DFT results

r2SCAN, harmonic gives Zr3Ni3Sb4 (zirconium nickel antimonide) [#220] a Sb-sublattice mean force constant at the r2SCAN level of 164 N/m.